We ran PBEsol, Reuss's bound at 300 K on SnGe<sub>4</sub>Te<sub>5</sub> in No. 160 and found that its PBEsol-calculated K<sub>Reuss</sub> at room temperature is 41 GPa.
When Ca<sub>3</sub>Zn<sub>5</sub>Ge in No. 44 is calculated with PBEsol, Reuss's bound at 300 K, the PBEsol-calculated K<sub>Reuss</sub> at room temperature is 49 GPa.
We ran PBEsol, Reuss's bound at 300 K on YRh<sub>2</sub>Ge<sub>2</sub> in No. 139 and found that its PBEsol-calculated K<sub>Reuss</sub> at room temperature is 142 GPa.
When Na<sub>2</sub>ZrGe<sub>2</sub>O<sub>7</sub> in No. 2 is calculated with PBEsol, Reuss's bound at 300 K, the PBEsol-calculated K<sub>Reuss</sub> at room temperature is 69 GPa.
When Sc<sub>6</sub>Ni<sub>16</sub>Si<sub>7</sub> in No. 225 is calculated with PBEsol, Reuss's bound at 300 K, the PBEsol-calculated K<sub>Reuss</sub> at room temperature is 166.4 GPa.
When NbNi<sub>2</sub>Be<sub>3</sub> in No. 191 is calculated with PBEsol, Reuss's bound at 300 K, the PBEsol-calculated K<sub>Reuss</sub> at room temperature is 182.2 GPa.